Al4SrY (#216), -0.5% biaxial strain in the (110) plane by PET-OMAD-S (machine-learned potential) (remark: without LO-TO splitting) -> maximum zone-center phonon frequency (no LO-TO splitting) 344 1/cm
FeGe3La (#107) by DFT-PBEsol (remark: without LO-TO splitting) -> maximum zone-center phonon frequency (no LO-TO splitting) 315 1/cm
Cd3Cs2S8Zr2 (#2) by MACE-MPA-0+D3(BJ) (machine-learned potential) (remark: without LO-TO splitting) -> maximum zone-center phonon frequency (no LO-TO splitting) 378 1/cm
Ga3AlB3N7 (R3m), at 8 GPa by DFT-PBEsol (remark: without LO-TO splitting) -> maximum zone-center phonon frequency (no LO-TO splitting) 1226 1/cm
Pd6In3Ti2Ga (Cmmm) by SevenNet-l3i5 (machine-learned potential) (remark: without LO-TO splitting) -> maximum zone-center phonon frequency (no LO-TO splitting) 213 1/cm
InAsO4 (I41/a) by DFT (LDA) (remark: without LO-TO splitting) -> maximum zone-center phonon frequency (no LO-TO splitting) 795 1/cm
TaIrPtZn (I-4m2) by DFT (r2SCAN) (remark: without LO-TO splitting) -> maximum zone-center phonon frequency (no LO-TO splitting) 200 1/cm
Co2CsP2 (#139), -0.8% uniaxial strain along [001] by DFT-PBEsol (remark: without LO-TO splitting) -> maximum zone-center phonon frequency (no LO-TO splitting) 400 1/cm
GaInSSe2 (#160) by rVV10 (remark: without LO-TO splitting) -> maximum zone-center phonon frequency (no LO-TO splitting) 370 1/cm
CrB-type BV, -1.2% biaxial strain in the (100) plane by DFT-PBEsol (remark: without LO-TO splitting) -> maximum zone-center phonon frequency (no LO-TO splitting) 829 1/cm
AsB5P3Sb (#160), +3.6% shear strain between [1-100] and [0001] by DFT-PBEsol (remark: without LO-TO splitting) -> maximum zone-center phonon frequency (no LO-TO splitting) 801 1/cm
AlGaNP (#31) by DFT (r2SCAN) (remark: without LO-TO splitting) -> maximum zone-center phonon frequency (no LO-TO splitting) 664 1/cm
CuSSeTl (#24) by DFT (r2SCAN) (remark: without LO-TO splitting) -> maximum zone-center phonon frequency (no LO-TO splitting) 281 1/cm
NiPdZn10 (C2/m) by PET-OMat-S (machine-learned potential) (remark: without LO-TO splitting) -> maximum zone-center phonon frequency (no LO-TO splitting) 208 1/cm
ScHfZnCd (P4mm) by PET-OMat-S (machine-learned potential) (remark: without LO-TO splitting) -> maximum zone-center phonon frequency (no LO-TO splitting) 193 1/cm
BaBi2Na4 (#166) by SG4 (remark: without LO-TO splitting) -> maximum zone-center phonon frequency (no LO-TO splitting) 187 1/cm